Computed values

gaseous Cr(CO)5(CNMe)⁺, doublet, cation of: pentacarbonyl(methyl isocyanide)chromium; ωB97X-D3(BJ); highest Hirshfeld spin density on any one CO ligand: 0.05; Hirshfeld spin population on the methyl isocyanide ligand: 0.04